Simulation summary

MoCp2Cl2 adsorbed on Mo(110) was studied in RPBE//rev-vdW-DF2 (remark: the same calculation in rev-vdW-DF2 missed its lab check on binding energies; some starts fell apart, so it may be short-lived), where its harmonic free energy of adsorption at 10 Pa (200 °C) equals 0.27 eV, its harmonic free energy of adsorption at 10 Pa (300 °C) equals 0.55 eV and its harmonic free energy of adsorption at 10 Pa (400 °C) equals 0.83 eV.